Computed values

[r2SCAN+D4] Li2HfCl6 (lithium hafnium chloride) (R-3): shear modulus = 10 GPa, Young's modulus = 24 GPa
[r²SCAN] ZnBe2Se3 (Cc): density = 4.69 g/cm³, energy above competing phases = 14 meV/atom, cohesive energy = 3.67 eV/atom
[r²SCAN] Cu6Al19Se32 (P-4), (100) surface: surface energy = 0.61 J/m2
[r2SCAN+U] Mg4W3O14 (P-1): volume = 11.2 Å³/atom
[r²SCAN] TcFeAl2 (Fm-3m): formation energy = -0.28 eV/atom
[r²SCAN] YBe2 (Fd-3m): net magnetic moment = 0.00 μB/atom
[r²SCAN] ScRh2Ga (Fm-3m), neutral vacant gallium site (Va_Ga): change of the net moment by a vacancy = 0.00 μB
[r²SCAN] Ru2Ir2Cu (P-3m1), (0001) surface, slab: large: adsorption energy of H2O by r2SCAN = -0.44 eV
[a learned potential, on a structure that the potential relaxed and DFT didn't] Zr7Nb2P10 (C2/m): volume by a learned potential, on a structure that it relaxed and DFT didn't = 18.19 Å³ per atom, formation energy by a learned potential, on a structure that it relaxed and DFT didn't = -1.231 eV per atom, energy above rivals by a learned potential, on a structure that it relaxed and DFT didn't = 140 meV per atom
[r²SCAN] Sc18Hf4Zn41 (P3), neutral Hf vacancy, Hf-rich: formation energy = 0.27 eV
[HSE06] Zn2Mn3O8 (P6_3mc): computed least direct gap = 3.21 eV, density = 5.32 g/cm³, energy above competing phases = 16 meV/atom; vs measured: Zn2Mn3O8 (ordered spinel): density 5.06 g/cm³ (X-ray density)
[r2SCAN+rVV10] monoclinic hafnia (P2_1/c): net magnetic moment = 0.00 μB/atom
[r²SCAN] BaTi5O11 (barium pentatitanate) (P2_1/c), (001) facet (remark: perhaps lowered by a distortion): surface energy = 0.90 J/m2
[r²SCAN] AgHg2BS4 (I-42m), (102) surface: surface energy = 0.26 J/m2
[r²SCAN] Ti4GeN3 (R-3m): volume = 11.2 Å³/atom
[r²SCAN] Li2SrBr4 (P4122): bulk modulus = 20 GPa